DFT results

Q: What does PBEsol on HSE06 bands give for electrons in ordered In0.25Al0.75N (Cm, #8)?
A: The m*_DOS (all valleys, 300 K) is 0.26 m_e, the effective DOS at 300 K is 0.34 ×10¹⁹ per cm³, the modelled thermopower at 300 K for a carrier density of 1 × 10¹⁸ cm⁻³ is -290 uV/K, the modelled peak thermoelectric power factor at 300 K is 14 μW/(cm K²), the electronic part of the relative permittivity (εel) is 4.60 and the total dielectric constant (electronic + ionic) is 8.9.

Task: estimate the PBEsol on HSE06 bands + spin-orbit coupling result for holes in ordered AlSb0.5As0.5 (P-4m2, #115).
Answer: m*_DOS (all valleys, 300 K) 0.32 m_e, effective DOS at 300 K 0.46 ×10¹⁹ per cm³, modelled thermopower at 300 K for a carrier density of 1 × 10¹⁸ cm⁻³ 310 uV/K, modelled peak thermoelectric power factor at 300 K 14 μW/(cm K²), electronic part of the relative permittivity (εel) 9.40 and total dielectric constant (electronic + ionic) 11.1

Q: What does PBEsol on HSE06 bands give for electrons in zircon-type ScVO4 (I41/amd, #141)?
A: The m*_DOS (all valleys, 300 K) is 1.1 m_e, the effective DOS at 300 K is 2.9 ×10¹⁹ per cm³, the modelled thermopower at 300 K for a carrier density of 1 × 10¹⁸ cm⁻³ is -450 uV/K, the modelled peak thermoelectric power factor at 300 K is 3.6 μW/(cm K²), the electronic part of the relative permittivity (εel) is 4.30 and the total dielectric constant (electronic + ionic) is 18.5.

Q: What does PBEsol on HSE06 bands give for electrons in ordered Ga0.25Al0.75As (P-43m, #215)?
A: The m*_DOS (all valleys, 300 K) is 0.16 m_e, the effective DOS at 300 K is 0.16 ×10¹⁹ per cm³, the modelled thermopower at 300 K for a carrier density of 1 × 10¹⁸ cm⁻³ is -210 uV/K, the modelled peak thermoelectric power factor at 300 K is 14 μW/(cm K²), the electronic part of the relative permittivity (εel) is 8.80 and the total dielectric constant (electronic + ionic) is 10.8.

Q: What does PBEsol on HSE06 bands + spin-orbit coupling give for electrons in Mg4Te3Se (P-4m2)?
A: The m*_DOS (all valleys, 300 K) is 0.22 m_e, the effective DOS at 300 K is 0.26 ×10¹⁹ per cm³, the modelled thermopower at 300 K for a carrier density of 1 × 10¹⁸ cm⁻³ is -260 uV/K, the modelled peak thermoelectric power factor at 300 K is 4.0 μW/(cm K²), the electronic part of the relative permittivity (εel) is 4.80 and the total dielectric constant (electronic + ionic) is 7.3.

Q: What does PBEsol on HSE06 bands give for holes in cubic SnO2 (Pa-3, #205) (remark: At their thermal speed the carriers would travel less than 0.5 nm between collisions, so transport in bands, which the calculation assumes, doesn't hold)?
A: The m*_DOS (all valleys, 300 K) is 14 m_e, the effective DOS at 300 K is 130 ×10¹⁹ per cm³, the modelled thermopower at 300 K for a carrier density of 1 × 10¹⁸ cm⁻³ is 760 uV/K, the modelled peak thermoelectric power factor at 300 K is 9.8 μW/(cm K²), the electronic part of the relative permittivity (εel) is 4.70 and the total dielectric constant (electronic + ionic) is 24.8.

Task: estimate the PBEsol on HSE06 bands + spin-orbit coupling result for holes in chalcopyrite CdGeP2 (I-42d).
Answer: m*_DOS (all valleys, 300 K) 0.35 m_e, effective DOS at 300 K 0.51 ×10¹⁹ per cm³, modelled thermopower at 300 K for a carrier density of 1 × 10¹⁸ cm⁻³ 320 uV/K, modelled peak thermoelectric power factor at 300 K 15 μW/(cm K²), electronic part of the relative permittivity (εel) 10.2 and total dielectric constant (electronic + ionic) 12.6

Task: estimate the PBEsol on HSE06 bands + spin-orbit coupling result for electrons in MgGeP2 (I-42d).
Answer: m*_DOS (all valleys, 300 K) 0.38 m_e, effective DOS at 300 K 0.60 ×10¹⁹ per cm³, modelled thermopower at 300 K for a carrier density of 1 × 10¹⁸ cm⁻³ -330 uV/K, modelled peak thermoelectric power factor at 300 K 13 μW/(cm K²), electronic part of the relative permittivity (εel) 8.40 and total dielectric constant (electronic + ionic) 10.8

Task: estimate the PBEsol on HSE06 bands result for electrons in GaAl7N8 (Cm).
Answer: m*_DOS (all valleys, 300 K) 0.30 m_e, effective DOS at 300 K 0.41 ×10¹⁹ per cm³, modelled thermopower at 300 K for a carrier density of 1 × 10¹⁸ cm⁻³ -310 uV/K, modelled peak thermoelectric power factor at 300 K 20 μW/(cm K²), electronic part of the relative permittivity (εel) 4.20 and total dielectric constant (electronic + ionic) 8.2

Task: estimate the PBEsol on HSE06 bands result for electrons in ordered In0.5Al0.5N (Pmc21, #26).
Answer: m*_DOS (all valleys, 300 K) 0.22 m_e, effective DOS at 300 K 0.26 ×10¹⁹ per cm³, modelled thermopower at 300 K for a carrier density of 1 × 10¹⁸ cm⁻³ -260 uV/K, modelled peak thermoelectric power factor at 300 K 10 μW/(cm K²), electronic part of the relative permittivity (εel) 5.20 and total dielectric constant (electronic + ionic) 9.9

Q: What does PBEsol on HSE06 bands + spin-orbit coupling give for holes in ordered Ga0.75Al0.25P (P-43m, #215)?
A: The m*_DOS (all valleys, 300 K) is 1.0 m_e, the effective DOS at 300 K is 2.6 ×10¹⁹ per cm³, the modelled thermopower at 300 K for a carrier density of 1 × 10¹⁸ cm⁻³ is 460 uV/K, the modelled peak thermoelectric power factor at 300 K is 27 μW/(cm K²), the electronic part of the relative permittivity (εel) is 8.70 and the total dielectric constant (electronic + ionic) is 10.8.

Task: estimate the PBEsol on HSE06 bands result for electrons in ordered AlSb0.25As0.75 (P-43m, #215).
Answer: m*_DOS (all valleys, 300 K) 0.21 m_e, effective DOS at 300 K 0.24 ×10¹⁹ per cm³, modelled thermopower at 300 K for a carrier density of 1 × 10¹⁸ cm⁻³ -240 uV/K, modelled peak thermoelectric power factor at 300 K 12 μW/(cm K²), electronic part of the relative permittivity (εel) 9.00 and total dielectric constant (electronic + ionic) 10.8

Task: estimate the PBEsol on HSE06 bands result for electrons in ordered Ga0.875Al0.125As (F-43m, #216).
Answer: m*_DOS (all valleys, 300 K) 0.072 m_e, effective DOS at 300 K 0.049 ×10¹⁹ per cm³, modelled thermopower at 300 K for a carrier density of 1 × 10¹⁸ cm⁻³ -140 uV/K, modelled peak thermoelectric power factor at 300 K 23 μW/(cm K²), electronic part of the relative permittivity (εel) 10.9 and total dielectric constant (electronic + ionic) 12.9

Task: estimate the PBEsol on HSE06 bands result for holes in ZnAl2O4 spinel (Fd-3m).
Answer: m*_DOS (all valleys, 300 K) 7.9 m_e, effective DOS at 300 K 56 ×10¹⁹ per cm³, modelled thermopower at 300 K for a carrier density of 1 × 10¹⁸ cm⁻³ 690 uV/K, modelled peak thermoelectric power factor at 300 K 28 μW/(cm K²), electronic part of the relative permittivity (εel) 3.10 and total dielectric constant (electronic + ionic) 8.4

Task: estimate the PBEsol on HSE06 bands + spin-orbit coupling result for electrons in 1T-PtS2 (remark: The power factor isn't converged with the carriers' mesh of wavevectors).
Answer: m*_DOS (all valleys, 300 K) 1.4 m_e, effective DOS at 300 K 4.1 ×10¹⁹ per cm³, modelled thermopower at 300 K for a carrier density of 1 × 10¹⁸ cm⁻³ -450 uV/K, modelled peak thermoelectric power factor at 300 K 59 μW/(cm K²), electronic part of the relative permittivity (εel) 13.8 and total dielectric constant (electronic + ionic) 14.9

Task: estimate the PBEsol on HSE06 bands + spin-orbit coupling result for holes in tetragonal BaO2 (I4/mmm) (remark: At their thermal speed the carriers would travel less than 0.5 nm between collisions, so transport in bands, which the calculation assumes, doesn't hold).
Answer: m*_DOS (all valleys, 300 K) 4.4 m_e, effective DOS at 300 K 23 ×10¹⁹ per cm³, modelled thermopower at 300 K for a carrier density of 1 × 10¹⁸ cm⁻³ 660 uV/K, modelled peak thermoelectric power factor at 300 K 2.7 μW/(cm K²), electronic part of the relative permittivity (εel) 3.20 and total dielectric constant (electronic + ionic) 18.6